DFT results

SrBe2N2 [I4/mcm], C on N's site by r2SCAN with HSE06 band edges -> unpaired electron count at charge +1 2, unpaired electron count at charge 0 1, unpaired electron count at charge -1 0.00